Relaxed structures from a DFT study of the CsCl-type IrAl(110) / 15.8 O atoms per nm² / CsCl-type IrAl(110) junction

They can include metastable forms and reference structures, such as a clean host or a free molecule. Learned potentials proposed many of the starting structures, and made any amorphous part.

The stack (Al55Ir55O10), relaxed in r2SCAN under constraints:
120
Lattice="7.3328 0 0 2.4443 8.6418 0 0 0 38" pbc="T T F"
Ir 3.666 0 6.5
Al 6.111 0.864 6.5
Ir 1.222 1.728 6.5
Al 3.666 2.593 6.5
Ir 6.111 3.457 6.5
Al 1.222 4.321 6.5
Ir 3.666 5.185 6.5
Al 6.111 6.049 6.5
Ir 8.555 6.913 6.5
Al 3.666 7.778 6.5
Ir 0 0 8.617
Al 2.444 0.864 8.617
Ir 4.889 1.728 8.617
Al 7.333 2.593 8.617
Ir 2.444 3.457 8.617
Al 4.889 4.321 8.617
Ir 7.333 5.185 8.617
Al 2.444 6.049 8.617
Ir 4.889 6.913 8.617
Al 7.333 7.778 8.617
Al 6.092 0.867 10.745
Ir 1.217 1.721 10.697
Al 3.674 2.585 10.735
Ir 6.119 3.466 10.7
Ir 3.67 5.188 10.706
Al 6.116 6.05 10.749
Ir 8.553 6.918 10.714
Ir 6.102 8.629 10.706
Al 1.229 4.324 10.753
Al 3.659 7.775 10.762
Ir 7.303 0.013 12.82
Al 2.431 0.859 12.83
Ir 4.873 1.73 12.794
Al 7.337 2.578 12.817
Ir 2.451 3.416 12.783
Al 4.895 4.319 12.817
Ir 7.35 5.188 12.82
Al 2.436 6.04 12.846
Ir 4.887 6.909 12.815
Al 7.33 7.775 12.877
Ir 6.15 3.498 14.807
Ir 3.742 5.221 14.814
Ir 1.163 1.7 14.863
Ir 8.57 6.927 14.889
Ir 6.004 8.601 14.851
Al 3.622 7.775 14.993
Ir 1.31 4.259 15.205
Ir 3.693 2.623 15.428
Al 6.205 6.046 15.39
Ir 5.969 0.941 15.466
Al 4.969 4.104 17.127
O 5.762 5.76 17.139
Al 3.995 0.876 17.174
Al 7.364 2.214 17.221
Al 2.059 4.839 17.338
Al 8.857 8.043 17.49
O 7.146 8.121 18.123
O 6.088 3.156 18.173
O 2.057 6.44 18.184
O 0.211 0.649 18.286
O 1.209 3.461 18.363
O 3.597 4.441 18.374
O 2.903 1.399 18.496
Al 6.101 6.764 18.531
O 4.507 7.301 19.182
Al 1.641 0.429 19.347
Al 2.839 2.999 19.343
Al 7.117 3.85 19.49
O 6.847 5.618 19.598
Al 3.147 6.01 19.613
Ir 2.186 4.107 21.391
Al 7.069 5.899 21.405
Ir 4.342 2.532 21.455
Al 6.801 0.738 21.641
Ir 1.921 1.463 21.672
Al 4.538 7.583 21.729
Ir 2.124 6.758 21.841
Ir 6.89 8.516 21.837
Ir 6.9 3.295 21.857
Ir 4.561 5.089 21.894
Al 3.253 0.711 23.827
Al 0.834 2.426 23.833
Al 8.135 7.63 23.828
Ir 5.697 1.601 23.925
Ir 3.253 3.247 23.92
Al 5.723 4.172 23.891
Ir 8.171 5.014 23.898
Al 3.266 5.869 23.872
Ir 5.728 6.759 23.899
Ir 3.253 8.492 23.882
Al 6.923 0.708 25.965
Ir 2.033 1.561 25.999
Al 4.476 2.434 25.985
Ir 6.933 3.294 26.003
Al 2.043 4.165 25.965
Ir 4.494 5.036 25.999
Al 6.951 5.889 25.964
Ir 2.052 6.767 25.987
Al 4.495 7.622 25.961
Ir 6.928 8.478 25.991
Al 3.266 0.707 28.09
Ir 5.711 1.571 28.09
Al 0.822 2.435 28.09
Ir 3.266 3.3 28.09
Al 5.711 4.164 28.09
Ir 8.155 5.028 28.09
Al 3.266 5.892 28.09
Ir 5.711 6.756 28.09
Al 8.155 7.621 28.09
Ir 3.266 8.485 28.09
Al 6.933 0.707 30.207
Ir 2.044 1.571 30.207
Al 4.488 2.435 30.207
Ir 6.933 3.3 30.207
Al 2.044 4.164 30.207
Ir 4.488 5.028 30.207
Al 6.933 5.892 30.207
Ir 2.044 6.756 30.207
Al 4.488 7.621 30.207
Ir 6.933 8.485 30.207

The stack (Al55Ir55O10), relaxed in r2SCAN under constraints:
120
Lattice="7.3328 0 0 2.4443 8.6418 0 0 0 38" pbc="T T F"
Ir 3.666 0 6.5
Al 6.111 0.864 6.5
Ir 1.222 1.728 6.5
Al 3.666 2.593 6.5
Ir 6.111 3.457 6.5
Al 1.222 4.321 6.5
Ir 3.666 5.185 6.5
Al 6.111 6.049 6.5
Ir 8.555 6.913 6.5
Al 3.666 7.778 6.5
Ir 0 0 8.617
Al 2.444 0.864 8.617
Ir 4.889 1.728 8.617
Al 7.333 2.593 8.617
Ir 2.444 3.457 8.617
Al 4.889 4.321 8.617
Ir 7.333 5.185 8.617
Al 2.444 6.049 8.617
Ir 4.889 6.913 8.617
Al 7.333 7.778 8.617
Ir 3.667 0.001 10.71
Ir 1.225 1.726 10.719
Ir 6.111 3.457 10.706
Al 1.222 4.316 10.743
Ir 3.662 5.186 10.707
Al 6.106 6.053 10.705
Ir 8.557 6.915 10.711
Al 3.665 7.784 10.749
Al 6.11 0.866 10.756
Al 3.673 2.586 10.751
Ir 4.897 1.729 12.804
Ir 2.421 3.468 12.8
Ir 7.291 5.205 12.782
Ir 4.914 6.889 12.794
Ir 2.477 8.637 12.823
Al 2.477 0.875 12.886
Al 7.32 2.573 12.858
Al 4.858 4.299 12.854
Al 2.437 6.058 12.855
Al 7.356 7.797 12.858
Ir 3.817 0.063 14.895
Ir 1.189 1.768 14.917
Ir 6.005 3.372 14.882
Al 8.41 4.332 14.931
Ir 3.59 5.114 14.919
Ir 8.618 6.961 14.917
Al 3.828 7.767 15.008
Ir 6.089 6.042 15.19
Al 6.219 0.812 15.538
Al 3.553 2.541 15.618
Al 5.011 4.454 17.064
Al 2.198 5.814 17.053
Al 7.648 2.543 17.244
Al 6.928 7.466 17.198
O 3.917 2.884 17.439
O 6.471 1.035 17.503
O 8.557 4.377 17.701
O 6.038 6.028 18.038
O 8.578 7.041 18.03
O 3.973 0.257 18.188
O 6.242 3.46 18.189
O 3.592 5.239 18.178
O 1.577 1.997 18.402
Al 5.049 1.839 18.558
Al 2.601 3.535 18.792
Al 7.213 4.852 18.947
O 3.807 7.918 18.918
Al 9.355 8.428 18.858
Al 2.531 0.7 19.169
Al 4.622 6.294 19.233
Ir 5.988 0.904 20.835
Ir 3.766 2.445 20.799
Ir 8.492 4.417 21.007
Ir 6.27 5.889 21.079
Ir 1.176 1.732 21.439
Ir 3.697 5.143 21.428
Al 3.644 7.782 21.387
Ir 6.147 3.364 21.513
Ir 8.573 7 21.456
Ir 6.076 8.521 21.45
Al 2.454 0.855 23.433
Al 2.453 6.011 23.444
Ir 4.896 1.693 23.487
Al 7.358 2.554 23.51
Ir 2.456 3.431 23.472
Al 4.884 4.281 23.466
Ir 7.347 5.142 23.544
Ir 4.911 6.859 23.5
Al 7.346 7.745 23.495
Ir 2.442 8.633 23.502
Al 3.673 2.561 25.546
Al 6.104 0.839 25.574
Ir 1.233 1.686 25.6
Ir 6.12 3.424 25.61
Al 1.253 4.277 25.567
Ir 3.68 5.156 25.596
Al 6.125 6.016 25.587
Ir 8.573 6.884 25.6
Al 3.675 7.745 25.552
Ir 6.111 8.608 25.594
Al 2.454 0.83 27.692
Ir 4.898 1.694 27.692
Al 7.343 2.559 27.692
Ir 2.454 3.423 27.692
Al 4.898 4.287 27.692
Ir 7.343 5.151 27.692
Al 2.454 6.015 27.692
Ir 4.898 6.88 27.692
Al 7.343 7.744 27.692
Ir 2.454 8.608 27.692
Al 6.121 0.83 29.809
Ir 1.232 1.694 29.809
Al 3.676 2.559 29.809
Ir 6.121 3.423 29.809
Al 1.232 4.287 29.809
Ir 3.676 5.151 29.809
Al 6.121 6.015 29.809
Ir 8.565 6.88 29.809
Al 3.676 7.744 29.809
Ir 6.121 8.608 29.809

The stack (Al55Ir55O10), relaxed in r2SCAN under constraints:
120
Lattice="7.3328 0 0 2.4443 8.6418 0 0 0 38" pbc="T T F"
Ir 3.666 0 6.5
Al 6.111 0.864 6.5
Ir 1.222 1.728 6.5
Al 3.666 2.593 6.5
Ir 6.111 3.457 6.5
Al 1.222 4.321 6.5
Ir 3.666 5.185 6.5
Al 6.111 6.049 6.5
Ir 8.555 6.913 6.5
Al 3.666 7.778 6.5
Ir 0 0 8.617
Al 2.444 0.864 8.617
Ir 4.889 1.728 8.617
Al 7.333 2.593 8.617
Ir 2.444 3.457 8.617
Al 4.889 4.321 8.617
Ir 7.333 5.185 8.617
Al 2.444 6.049 8.617
Ir 4.889 6.913 8.617
Al 7.333 7.778 8.617
Al 6.093 0.868 10.746
Ir 1.215 1.721 10.697
Al 3.675 2.586 10.734
Ir 6.118 3.465 10.701
Ir 3.671 5.188 10.707
Ir 8.553 6.917 10.714
Ir 6.105 8.631 10.702
Al 1.228 4.325 10.754
Al 6.116 6.049 10.751
Al 3.658 7.775 10.762
Ir 7.304 0.02 12.819
Al 2.44 0.849 12.825
Ir 4.869 1.731 12.801
Al 7.325 2.587 12.822
Ir 2.451 3.41 12.774
Al 4.904 4.313 12.832
Ir 7.349 5.184 12.825
Al 2.432 6.043 12.846
Ir 4.887 6.914 12.809
Al 7.333 7.772 12.869
Ir 1.177 1.706 14.842
Ir 6.176 3.5 14.845
Ir 3.768 5.238 14.808
Ir 8.555 6.938 14.886
Ir 6.018 8.583 14.853
Al 3.615 7.789 14.995
Ir 1.356 4.286 15.216
Ir 3.669 2.638 15.382
Al 6.201 6.036 15.448
Ir 5.951 0.953 15.513
Al 7.526 2.11 17.11
Al 4.747 4.194 17.1
Al 3.93 0.902 17.161
O 5.74 5.733 17.21
Al 1.697 4.809 17.488
Al 8.772 8.121 17.535
O 7.954 3.497 18.217
O 1.843 6.497 18.212
O 7.05 8.159 18.164
O 0.221 0.671 18.322
O 3.308 4.547 18.374
O 2.91 1.539 18.517
O 5.325 3.178 18.531
Al 6.066 6.759 18.605
O 4.457 7.338 19.204
Al 1.677 0.534 19.393
Al 3.664 2.971 19.395
Al 6.737 3.732 19.525
Al 3.026 6.094 19.546
O 6.741 5.545 19.666
Ir 2.34 3.86 21.414
Al 7.177 5.723 21.442
Ir 4.49 2.318 21.598
Al 6.922 0.531 21.725
Al 4.619 7.425 21.719
Ir 2.027 1.306 21.772
Ir 7.046 3.12 21.882
Ir 4.668 4.912 21.95
Ir 2.23 6.549 21.863
Ir 6.992 8.32 21.9
Al 3.369 0.522 23.889
Al 0.941 2.244 23.908
Al 5.852 3.987 23.92
Ir 8.298 4.83 23.948
Al 3.383 5.692 23.922
Ir 5.838 6.573 23.941
Al 8.25 7.435 23.876
Ir 3.366 8.293 23.935
Ir 5.825 1.414 23.985
Ir 3.364 3.078 23.981
Al 7.043 0.517 26.024
Al 4.594 2.249 26.039
Al 2.155 3.983 26.026
Ir 4.611 4.848 26.049
Al 7.063 5.703 26.006
Ir 2.166 6.58 26.043
Al 4.613 7.431 26.013
Ir 7.045 8.293 26.042
Ir 2.152 1.375 26.051
Ir 7.048 3.109 26.058
Al 3.383 0.521 28.143
Ir 5.827 1.385 28.143
Al 0.939 2.249 28.143
Ir 3.383 3.113 28.143
Al 5.827 3.977 28.143
Ir 8.271 4.842 28.143
Al 3.383 5.706 28.143
Ir 5.827 6.57 28.143
Al 8.271 7.434 28.143
Ir 3.383 8.298 28.143
Al 7.049 0.521 30.26
Ir 2.161 1.385 30.26
Al 4.605 2.249 30.26
Ir 7.049 3.113 30.26
Al 2.161 3.977 30.26
Ir 4.605 4.842 30.26
Al 7.049 5.706 30.26
Ir 2.161 6.57 30.26
Al 4.605 7.434 30.26
Ir 7.049 8.298 30.26

The stack (Al55Ir55O10), relaxed in r2SCAN under constraints:
120
Lattice="7.3328 0 0 2.4443 8.6418 0 0 0 38" pbc="T T F"
Ir 3.666 0 6.5
Al 6.111 0.864 6.5
Ir 1.222 1.728 6.5
Al 3.666 2.593 6.5
Ir 6.111 3.457 6.5
Al 1.222 4.321 6.5
Ir 3.666 5.185 6.5
Al 6.111 6.049 6.5
Ir 8.555 6.913 6.5
Al 3.666 7.778 6.5
Ir 0 0 8.617
Al 2.444 0.864 8.617
Ir 4.889 1.728 8.617
Al 7.333 2.593 8.617
Ir 2.444 3.457 8.617
Al 4.889 4.321 8.617
Ir 7.333 5.185 8.617
Al 2.444 6.049 8.617
Ir 4.889 6.913 8.617
Al 7.333 7.778 8.617
Ir 3.668 0.004 10.716
Al 6.114 0.863 10.731
Ir 1.224 1.728 10.717
Al 3.662 2.594 10.731
Ir 6.104 3.451 10.715
Al 8.543 4.324 10.739
Ir 3.661 5.184 10.714
Al 6.109 6.048 10.72
Ir 8.559 6.913 10.713
Al 3.676 7.773 10.737
Ir 0.018 0 12.797
Ir 4.887 1.73 12.809
Ir 2.428 3.449 12.804
Ir 7.307 5.208 12.814
Ir 4.91 6.893 12.82
Al 2.458 0.855 12.886
Al 7.322 2.599 12.866
Al 4.876 4.321 12.871
Al 2.45 6.042 12.869
Al 7.33 7.793 12.855
Ir 1.199 1.746 14.916
Ir 6.049 3.417 14.913
Ir 3.607 5.145 14.947
Ir 8.555 6.97 14.885
Ir 3.695 0.045 14.966
Al 6.12 0.863 15.046
Al 8.47 4.348 15.02
Al 3.743 7.739 15.025
Al 3.634 2.601 15.07
Ir 6.109 6.06 15.248
Al 0.668 1.523 17.256
Al 6.1 4.15 17.285
Al 8.481 7.393 17.277
Al 3.211 5.109 17.379
Al 3.527 0.379 17.455
O 6.627 0.42 17.68
O 1.858 0.47 18.118
O 2.569 6.627 18.122
O 2.241 3.77 18.165
O 7.233 5.231 18.19
O 6.99 7.75 18.242
O 4.315 1.775 18.266
O 4.639 4.427 18.268
O 7.064 2.731 18.365
Al 5.91 1.35 19.076
Al 3.66 3.171 19.211
Al 8.143 4.019 19.223
Al 3.429 7.879 19.151
Al 6.529 6.426 19.352
O 4.854 6.928 19.661
Ir 7.126 0.208 21.128
Ir 4.895 1.755 21.312
Ir 2.333 3.696 21.315
Ir 7.423 5.188 21.348
Al 4.826 7.048 21.48
Ir 2.323 1.035 21.753
Ir 7.313 2.662 21.821
Ir 4.885 4.402 21.777
Ir 2.405 6.284 21.776
Ir 7.269 7.797 21.763
Al 3.598 0.125 23.715
Al 3.62 5.307 23.734
Ir 6.041 0.994 23.793
Al 1.183 1.833 23.803
Ir 3.612 2.717 23.783
Al 6.057 3.578 23.784
Ir 8.517 4.425 23.836
Ir 6.061 6.153 23.771
Al 8.499 7.033 23.784
Ir 3.604 7.912 23.766
Al 4.83 7.036 25.831
Al 7.273 0.119 25.853
Ir 2.395 0.981 25.888
Al 4.833 1.848 25.852
Ir 7.279 2.711 25.905
Al 2.402 3.572 25.87
Ir 4.833 4.444 25.888
Al 7.277 5.31 25.864
Ir 2.397 6.174 25.889
Ir 7.268 7.896 25.882
Al 3.613 0.121 27.983
Ir 6.057 0.985 27.983
Al 1.168 1.849 27.983
Ir 3.613 2.713 27.983
Al 6.057 3.578 27.983
Ir 8.501 4.442 27.983
Al 3.613 5.306 27.983
Ir 6.057 6.17 27.983
Al 8.501 7.034 27.983
Ir 3.613 7.899 27.983
Al 7.279 0.121 30.099
Ir 2.39 0.985 30.099
Al 4.835 1.849 30.099
Ir 7.279 2.713 30.099
Al 2.39 3.578 30.099
Ir 4.835 4.442 30.099
Al 7.279 5.306 30.099
Ir 2.39 6.17 30.099
Al 4.835 7.034 30.099
Ir 7.279 7.899 30.099

The stack (Al55Ir55O10), relaxed in r2SCAN under constraints:
120
Lattice="7.3328 0 0 2.4443 8.6418 0 0 0 38" pbc="T T F"
Ir 3.666 0 6.5
Al 6.111 0.864 6.5
Ir 1.222 1.728 6.5
Al 3.666 2.593 6.5
Ir 6.111 3.457 6.5
Al 1.222 4.321 6.5
Ir 3.666 5.185 6.5
Al 6.111 6.049 6.5
Ir 8.555 6.913 6.5
Al 3.666 7.778 6.5
Ir 0 0 8.617
Al 2.444 0.864 8.617
Ir 4.889 1.728 8.617
Al 7.333 2.593 8.617
Ir 2.444 3.457 8.617
Al 4.889 4.321 8.617
Ir 7.333 5.185 8.617
Al 2.444 6.049 8.617
Ir 4.889 6.913 8.617
Al 7.333 7.778 8.617
Al 6.097 0.868 10.749
Ir 1.22 1.722 10.699
Al 3.674 2.585 10.747
Ir 6.119 3.462 10.698
Ir 3.668 5.191 10.704
Ir 8.555 6.918 10.708
Ir 6.105 8.635 10.709
Al 1.227 4.324 10.754
Al 6.118 6.052 10.75
Al 3.662 7.78 10.764
Ir 7.313 0.01 12.82
Ir 4.88 1.736 12.816
Al 7.342 2.574 12.818
Ir 2.452 3.434 12.795
Al 4.894 4.322 12.8
Ir 7.342 5.178 12.819
Al 2.42 6.054 12.842
Ir 4.887 6.914 12.814
Al 7.338 7.771 12.849
Al 2.441 0.867 12.857
Ir 6.135 3.498 14.806
Ir 3.733 5.258 14.822
Ir 1.147 1.716 14.859
Ir 8.554 6.949 14.875
Ir 6.064 8.566 14.857
Al 3.63 7.814 15.015
Ir 3.672 2.618 15.314
Ir 1.302 4.277 15.274
Al 6.208 6.034 15.431
Ir 6.018 0.917 15.669
Al 7.429 2.803 17.017
Al 2.436 5.398 17.037
Al 3.903 0.946 17.105
Al 4.882 4.122 17.077
O 5.741 5.782 17.185
Al 8.779 8.421 17.79
O 5.984 3.215 18.14
O 2.249 6.814 18.068
O 3.469 4.437 18.165
O 7.028 8.17 18.379
O 1.037 3.171 18.53
O 3.207 1.586 18.606
Al 6.153 6.605 18.637
Al 2.682 3.2 19.21
O 7.163 0.279 19.34
O 4.843 7.485 19.5
Al 6.975 3.642 19.571
Al 3.03 7.271 19.622
O 6.952 5.458 19.666
Al 3.636 0.411 19.878
Al 6.894 0.716 21.1
Ir 4.571 2.302 21.526
Al 7.37 5.684 21.462
Ir 2.465 3.849 21.56
Al 4.818 7.352 21.74
Ir 2.171 1.281 21.949
Ir 7.196 3.083 21.943
Ir 2.421 6.541 21.886
Ir 4.841 4.821 22.025
Ir 7.173 8.275 21.963
Al 8.485 7.413 23.924
Al 3.551 0.513 23.954
Ir 5.982 1.383 24.002
Al 1.099 2.227 23.989
Ir 3.581 3.098 24.021
Al 6.048 3.968 23.988
Ir 8.485 4.817 23.987
Al 3.577 5.699 23.977
Ir 6.041 6.552 23.988
Ir 3.564 8.268 23.993
Al 7.223 0.498 26.048
Al 4.794 7.412 26.045
Ir 2.347 1.367 26.098
Al 4.799 2.213 26.069
Ir 7.238 3.092 26.112
Al 2.343 3.963 26.066
Ir 4.793 4.815 26.103
Al 7.246 5.684 26.056
Ir 2.35 6.551 26.101
Ir 7.232 8.266 26.095
Al 3.57 0.497 28.19
Ir 6.014 1.361 28.19
Al 1.125 2.225 28.19
Ir 3.57 3.089 28.19
Al 6.014 3.954 28.19
Ir 8.458 4.818 28.19
Al 3.57 5.682 28.19
Ir 6.014 6.546 28.19
Al 8.458 7.41 28.19
Ir 3.57 8.275 28.19
Al 7.236 0.497 30.307
Ir 2.347 1.361 30.307
Al 4.792 2.225 30.307
Ir 7.236 3.089 30.307
Al 2.347 3.954 30.307
Ir 4.792 4.818 30.307
Al 7.236 5.682 30.307
Ir 2.347 6.546 30.307
Al 4.792 7.41 30.307
Ir 7.236 8.275 30.307

The stack (Al55Ir55O10), relaxed in r2SCAN under constraints:
120
Lattice="7.3328 0 0 2.4443 8.6418 0 0 0 38" pbc="T T F"
Ir 3.666 0 6.5
Al 6.111 0.864 6.5
Ir 1.222 1.728 6.5
Al 3.666 2.593 6.5
Ir 6.111 3.457 6.5
Al 1.222 4.321 6.5
Ir 3.666 5.185 6.5
Al 6.111 6.049 6.5
Ir 8.555 6.913 6.5
Al 3.666 7.778 6.5
Ir 0 0 8.617
Al 2.444 0.864 8.617
Ir 4.889 1.728 8.617
Al 7.333 2.593 8.617
Ir 2.444 3.457 8.617
Al 4.889 4.321 8.617
Ir 7.333 5.185 8.617
Al 2.444 6.049 8.617
Ir 4.889 6.913 8.617
Al 7.333 7.778 8.617
Ir 3.671 0.001 10.714
Al 6.121 0.866 10.737
Ir 1.228 1.736 10.714
Al 3.674 2.594 10.735
Ir 6.113 3.46 10.714
Al 8.552 4.325 10.734
Ir 3.666 5.184 10.714
Al 6.103 6.054 10.737
Ir 8.553 6.919 10.713
Al 3.668 7.781 10.732
Ir 4.916 1.74 12.801
Ir 2.451 3.464 12.805
Ir 7.318 5.19 12.796
Ir 4.866 6.927 12.83
Ir 2.475 8.638 12.829
Al 2.461 0.876 12.858
Al 7.348 2.597 12.876
Al 4.886 4.326 12.885
Al 2.439 6.048 12.856
Al 7.332 7.787 12.863
Ir 3.703 0.057 14.908
Ir 1.29 1.776 14.926
Ir 6.132 3.456 14.923
Ir 3.612 5.151 14.931
Ir 8.518 6.87 14.884
Al 6.206 0.845 15.097
Al 3.716 2.6 15.074
Al 8.534 4.342 15.077
Al 6.03 6.091 15.087
Ir 3.672 7.799 15.18
Al 3.929 0.343 17.342
Al 6.416 3.8 17.325
Al 8.842 7.268 17.291
Al 1.534 2.095 17.376
Al 3.851 5.448 17.398
O 5.657 0.174 17.791
O 5.572 5.297 17.84
O 3.235 1.897 17.916
O 8.113 3.639 17.909
O 3.143 6.989 17.973
O 7.983 6.23 18.445
O 0.769 0.979 18.527
O 5.706 2.701 18.508
O 5.597 7.902 18.508
O 3.137 4.386 18.704
Al 6.4 1.145 19.141
Al 6.302 6.355 19.12
Al 4.075 2.883 19.203
Al 1.403 4.789 19.192
Al 3.922 8.08 19.218
Ir 4.799 1.272 21.199
Ir 6.996 4.92 21.176
Ir 4.777 6.424 21.213
Ir 9.466 8.403 21.241
Ir 2.272 0.465 21.708
Ir 7.154 2.332 21.724
Al 2.224 3.068 21.655
Ir 4.635 3.87 21.693
Ir 2.203 5.707 21.686
Ir 7.119 7.422 21.781
Al 0.991 1.327 23.7
Al 5.88 3.066 23.727
Al 3.433 4.807 23.701
Al 8.346 6.516 23.742
Ir 3.438 7.388 23.722
Ir 5.876 0.467 23.768
Ir 3.453 2.187 23.755
Ir 8.316 3.959 23.753
Ir 5.878 5.661 23.765
Al 5.858 8.254 23.753
Al 4.674 1.346 25.835
Ir 7.114 2.215 25.849
Al 2.219 3.076 25.803
Al 7.098 4.808 25.83
Al 4.656 6.535 25.808
Al 9.563 8.257 25.809
Ir 2.219 0.487 25.853
Ir 4.658 3.936 25.851
Ir 2.22 5.664 25.853
Ir 7.111 7.398 25.863
Ir 5.888 0.485 27.946
Al 0.999 1.349 27.946
Ir 3.443 2.213 27.946
Al 5.888 3.078 27.946
Ir 8.332 3.942 27.946
Al 3.443 4.806 27.946
Ir 5.888 5.67 27.946
Al 8.332 6.534 27.946
Ir 3.443 7.399 27.946
Al 5.888 8.263 27.946
Ir 2.221 0.485 30.063
Al 4.665 1.349 30.063
Ir 7.11 2.213 30.063
Al 2.221 3.078 30.063
Ir 4.665 3.942 30.063
Al 7.11 4.806 30.063
Ir 2.221 5.67 30.063
Al 4.665 6.534 30.063
Ir 7.11 7.399 30.063
Al 9.554 8.263 30.063

The stack (Al55Ir55O10), relaxed in r2SCAN under constraints:
120
Lattice="7.3328 0 0 2.4443 8.6418 0 0 0 38" pbc="T T F"
Ir 3.666 0 6.5
Al 6.111 0.864 6.5
Ir 1.222 1.728 6.5
Al 3.666 2.593 6.5
Ir 6.111 3.457 6.5
Al 1.222 4.321 6.5
Ir 3.666 5.185 6.5
Al 6.111 6.049 6.5
Ir 8.555 6.913 6.5
Al 3.666 7.778 6.5
Ir 0 0 8.617
Al 2.444 0.864 8.617
Ir 4.889 1.728 8.617
Al 7.333 2.593 8.617
Ir 2.444 3.457 8.617
Al 4.889 4.321 8.617
Ir 7.333 5.185 8.617
Al 2.444 6.049 8.617
Ir 4.889 6.913 8.617
Al 7.333 7.778 8.617
Ir 3.666 0.011 10.706
Ir 1.228 1.722 10.717
Ir 6.11 3.46 10.713
Ir 3.666 5.18 10.711
Al 6.106 6.05 10.71
Ir 8.556 6.915 10.703
Al 3.671 7.778 10.734
Al 6.105 0.875 10.753
Al 3.672 2.591 10.754
Al 1.226 4.313 10.75
Ir 4.909 1.727 12.824
Al 7.341 2.579 12.843
Ir 2.425 3.468 12.814
Ir 7.288 5.206 12.786
Al 2.426 6.059 12.834
Ir 4.914 6.905 12.778
Al 7.349 7.792 12.827
Ir 2.473 8.634 12.811
Al 2.477 0.894 12.904
Al 4.849 4.299 12.916
Ir 6.132 3.385 14.893
Al 8.48 4.273 14.942
Ir 3.541 5.232 14.926
Ir 8.558 6.932 14.89
Ir 6.181 8.635 14.9
Ir 1.18 1.694 14.967
Al 3.752 7.746 14.988
Al 6.106 0.846 15.118
Ir 6.056 6.003 15.192
Al 2.973 1.505 16.765
Al 4.89 4.352 16.973
Al 2.159 5.824 17.067
Al 7.521 2.497 17.233
Al 6.882 7.504 17.18
O 3.926 2.851 17.557
O 6.433 1.114 17.805
O 8.539 4.4 17.757
O 8.533 7.084 18.02
O 3.692 0.314 18.075
O 6.035 6.146 18.096
O 1.69 1.947 18.226
O 6.197 3.559 18.218
O 3.573 5.24 18.189
Al 5.16 2.056 18.794
Al 2.56 3.613 18.886
Al 7.183 4.94 18.948
Al 9.26 8.418 18.973
O 3.719 7.909 19.109
Al 4.609 6.284 19.251
Al 2.451 0.713 19.385
Ir 3.693 2.445 20.888
Ir 5.909 0.866 20.971
Ir 8.429 4.382 21.023
Ir 6.199 5.855 21.131
Al 3.568 7.754 21.4
Ir 1.114 1.699 21.523
Ir 3.635 5.124 21.488
Ir 8.507 6.949 21.537
Ir 6.017 8.487 21.544
Ir 6.109 3.332 21.593
Al 2.382 0.82 23.517
Ir 2.388 3.397 23.547
Al 4.816 4.25 23.531
Al 2.392 5.973 23.516
Ir 4.823 1.662 23.571
Al 7.287 2.522 23.601
Ir 7.282 5.106 23.609
Ir 4.843 6.828 23.564
Al 7.286 7.705 23.581
Ir 9.709 8.598 23.573
Al 6.039 0.804 25.648
Al 3.603 2.531 25.623
Al 8.518 4.246 25.639
Al 3.609 7.709 25.622
Ir 1.165 1.652 25.678
Ir 6.052 3.393 25.687
Ir 3.615 5.124 25.67
Al 6.058 5.983 25.653
Ir 8.507 6.849 25.676
Ir 6.044 8.574 25.671
Al 2.388 0.797 27.767
Ir 4.832 1.661 27.767
Al 7.276 2.526 27.767
Ir 2.388 3.39 27.767
Al 4.832 4.254 27.767
Ir 7.276 5.118 27.767
Al 2.388 5.982 27.767
Ir 4.832 6.847 27.767
Al 7.276 7.711 27.767
Ir 9.72 8.575 27.767
Al 6.054 0.797 29.884
Ir 1.166 1.661 29.884
Al 3.61 2.526 29.884
Ir 6.054 3.39 29.884
Al 8.498 4.254 29.884
Ir 3.61 5.118 29.884
Al 6.054 5.982 29.884
Ir 8.498 6.847 29.884
Al 3.61 7.711 29.884
Ir 6.054 8.575 29.884
